We ran LDA on r2SCAN+rVV10 geometries on substitutional fluorine at the O site in the 180° polarization domain wall lying on (100) in Pca2_1 Hf₀.₅Zr₀.₅O₂ (with the tetragonal pattern reversed and the polar layers in register, cations ordered in planes that alternate along c, charge +1, defect at (0.25, 0.75, 0.25) of the non-polar parent's cell, 3-fold O site, one defect per 51 Å² of wall, wall moving with oxygen crossing the cation plane) (remark: not checked against measurements) and found that its barrier for the same area of wall without the defect is 0.138 eV.
When substitutional Ir on one Si site 1.5 Å below the Si-terminated CoSi₂(111) surface is calculated with r2SCAN+rVV10 on rescaled rev-vdW-DF2 geometries (remark: the same calculation in rev-vdW-DF2 missed its lab check on pure metals; the thin clean slab is slightly more stable with its upper planes slid), the substitution energy (Ir taken from solid Ir, Si returned to solid Si) is 0.68 eV and the segregation energy (from the like site 6.1 Å deep, negative if this site is favored) is 0.26 eV.